Within DFT-PBE, RbInH4 (I-4m2) is found to have an atomic volume of 19.9 Å³ per atom.
Within DFT-PBEsol, PdPt3Ge4 (Pm) (constrained to the Ni3PdGe4 lattice) is found to have a calculated band gap of 0.00 eV.
Within DFT-PBE, Pb2GeSn (P3m1) (at p = 2 GPa) is found to have an atomic volume of 34.6 Å³ per atom.
FeCoNi2 (Cmmm) was studied in DFT-PBE, where its net spin moment equals 1.42 μB per atom.
Within DFT (LDA), Mo4SSe5Te2 (Pm) is found to have a reciprocal of the direction-averaged inverse hole effective mass of 1.024 m₀.
NbZr2O6 (I4/mmm) (+2.4% biaxial strain parallel to (110)) was studied in DFT-PBE, where its density of states N(E) averaged over approximately E_F ± 0.2 eV equals 0.579 states/eV per atom, its strain energy equals 20.22 meV atom⁻¹ and its direction-averaged in-plane stress σ_ip (positive for tension) equals 12.29 GPa.
Within AM05, yttrium orthoaluminate (R-3c) is found to have a m_e* of 1.06 m₀.
Within rev-vdW-DF2, TaMo2ReS8 (P2/m) (at p = 1.5 GPa) is found to have a density of states N(E) averaged over approximately E_F ± 0.4 eV of 0.519 states/eV per atom.
Within PBE+D4, CdZnO2 (P3m1) is found to have an elastic stiffness coefficient c44 of 16.11 GPa, a VRH Poisson's ratio of 0.403, a longitudinal sound speed in the polycrystalline material of 4.755 km s⁻¹, a polycrystalline transverse sound velocity of 1.921 km s⁻¹ and a θ_D from elastic constants of 266.8 K.
PbGe3 (P-4m2) was studied in SevenNet-l3i5 (machine-learned potential), where its incompressibility equals 50 GPa.
CoNi6Al (P4/mmm) was studied in MACE-MPA-0 (machine-learned potential), where its atomic volume equals 11.1 Å³ per atom.
Within DFT (LDA), ScInAlN3 (C2/m) is found to have an atomic volume of 10.6 Å³ per atom.